Simulation summary

| Compound | Space group | Theory | Remark | Formation energy from the elements [eV atom⁻¹] |
|---|---|---|---|---|
| Ti4Ni3PtGe4 | P-43m | r²SCAN+rVV10 | - | -0.8 |
| CdIn4Sn4 | Cm | DFT (r2SCAN) | - | 0.1 |
| Li2Cu6ZrTiTe8 | F-43m | DFT (PBEsol) | - | -0.4 |
| CaAu2Al | P63/mmc | DFT-LDA | doubtful: it includes the strain energy of another functional's geometry | -0.7 |
| stannite Cu2HgGeS4 | I-42m | hybrid DFT (HSE06) | doubtful: it includes the strain energy of another functional's geometry | -0.4 |
| C14 Laves phase KAg2 | - | hybrid DFT (HSE06) | doubtful: it includes the strain energy of another functional's geometry | 0.0 |
| Ti2IrRh5 | I4/mmm | DFT (r2SCAN) | - | -0.7 |
| ScO | R-3m | DFT (PBEsol) | - | -3.0 |